Computed values

Co2Ga5Y in Immm, #71 | DFT-r2SCAN | electrons per atom (filled shells, Y 4d): 2.0 | band centre from the Fermi level (filled shells, Y 4d): -2.48 eV | electrons per atom (filled shells, Co 3d): 8.0 | band centre from the Fermi level (filled shells, Co 3d): -1.55 eV | electrons per atom (filled shells, Ga 4s): 1.1 | band centre from the Fermi level (filled shells, Ga 4s): -6.72 eV